r2SCAN predicts that Ti substituting for Sn in BaLa2SnO6 (P21/c) (1 in 4) has a substitution energy of -4.4 eV.

PET-MAD-S 1.6 (machine-learned potential) gives a tin-on-antimony substitution in chalcopyrite ZnGeSb2 (1 in every 16 substituted) a substitution energy of 0.5 eV.

r2SCAN gives Ca substituting for Sr in SrLu2O4 (Cmcm) (1 in 4) a substitution energy of -0.1 eV.

HSE06 gives a lutetium-on-hafnium substitution in cubic HfV2O7 (Pa-3, no. 205) (1 in every 4 substituted) (remark: doubtful: it includes the strain energy of another functional's geometry) a substitution energy of 3.5 eV.